{"compound": "scheelite-type VYO₄", "system": "(101) face, 13.7 Å thick film", "method": "N12", "valence band maximum below the vacuum level [eV]": 5.84}
{"compound": "Nb₂FeO₆", "space_group": "C2/m", "system": "(001) face, 6.0 Å thick film", "method": "DFT-PBEsol", "valence band maximum below the vacuum level [eV]": 3.40}
{"compound": "Cd₄MgO₅", "space_group": "I4/m", "system": "(001) face, 6.9 Å thick film", "method": "HSE12", "valence band maximum below the vacuum level [eV]": 5.69}
{"compound": "AcFBrI", "system": "freestanding sheet", "method": "HISS", "remark": "doubtful", "valence band maximum below the vacuum level [eV]": 7.73}